Formula	Symmetry	Functional	Remark	Mixing enthalpy with respect to Amm2 AuGa and Amm2 PtGa [meV/atom]
Ga₃AuPt₂	C2	DFT-PBEsol	doubtful: the cell and its end members may not have kept one structure	21.82